Simulation summary

formula & space group & system & functional & remark & result \\
\hline
Ra7Sr3(O2)10 & Pmmm & - & DFT-HSE06 & - & computed minimum direct band gap 4.05 eV; D_calc 7.13 g/cm³; decomposition energy (negative if stable) 31 meV per atom \\
Na2FePtO5H & C2 & - & the learned potential PET-OMATPES, at its own relaxed structure and not DFT's & - & V_0 (MLIP-relaxed structure) 10.74 Å³/atom; ML-potential energy of formation for structures optimised with the same potential -1.318 eV/atom; energy relative to competing phases from a machine-learning potential at its own optimized geometries 28 meV per atom \\
YHfHgGa2 & Pmc21 & no spin & DFT-r2SCAN & - & mean atomic volume 20.4 Å³/atom \\
Rb2LiAsS4 & I-42m & - & r²SCAN+rVV10 & - & D_calc 3.11 g/cm³; decomposition energy (negative if stable) 21 meV per atom; atomisation energy per atom 3.34 eV/atom \\
TiClF3 & C2/m & - & r²SCAN+rVV10 & - & D_calc 2.83 g/cm³; decomposition energy (negative if stable) 9 meV per atom; atomisation energy per atom 4.99 eV/atom \\
Rb2CrVCl6 & C2/m & - & r²SCAN+U+rVV10 & the magnetic order is undecided & magnetic moment per atom 0.00 μB per atom \\
Na2MnCl6 & P2_1/c & - & r²SCAN+U & - & computed electronic band gap 1.32 eV \\
Cs2SeF6 & Fm-3m & - & DFT-HSE06 & - & computed electronic band gap 5.74 eV \\